Computed values

crystal & space group & case & method & remark & result \\
\hline
monoclinic hafnia & P2$_1$/c, no. 14 & nearest-neighbor Sr$_{\mathrm{Hf}}$–Ta$_{\mathrm{Hf}}$ pair, charge 0, spin 1/2, about C1 symmetry, nucleus: Hf with 7 O at 2.03 to 2.27 Å, 3.89 Å from the atom with the most spin & HSE06 & - & integrated spin magnetization in the atom's Voronoi volume 0.006 electrons; p contribution to the site's PAW-sphere spin magnetisation 0.001 electrons; d contribution to the site's PAW-sphere spin magnetisation 0.003 electrons \\
4H-silicon carbide & - & P incorporated on the C sublattice next to vanadium incorporated on the Si sublattice, 4H polytype, charge 0, spin 1, on the quasi-cubic site of C and the quasi-cubic site of Si, about C3v symmetry, nucleus: Si with 4 C at 1.84 to 1.93 Å, 2.69 Å from the atom with the most spin, mean of 3 alike & PBEsol on HSE06 geometries & - & integrated spin magnetization in the atom's Voronoi volume 0.028 electrons \\
zincblende gallium(III) phosphide & F-43m, no. 216 & nearest-neighbor Cd$_{\mathrm{Ga}}$–H$_{\mathrm{i}}$ pair, charge -1, spin 1/2, about C3v symmetry, nucleus: Ga with 4 P at 2.35 to 2.37 Å and 1 H at 2.57 Å, 2.57 Å from the atom with the most spin, mean of 3 alike & HSE06 & this charge is never the stable one & integrated spin magnetization in the atom's Voronoi volume 0.050 electrons; net s-electron spin within the atom's projector augmented-wave sphere 0.030 electrons; p contribution to the site's PAW-sphere spin magnetisation 0.023 electrons; d contribution to the site's PAW-sphere spin magnetisation 0.001 electrons \\
diamond cubic Si & Fd-3m & Au on Si's site next to Ga on Si's site, charge 0, spin 1, about C3v symmetry, nucleus: Si with 4 Si at 2.35 to 2.36 Å, 5.94 Å from the atom with the most spin, mean of 6 alike & DD-PBE0 on HSE06 geometries & the ground state is unsure & integrated spin magnetization in the atom's Voronoi volume 0.032 electrons \\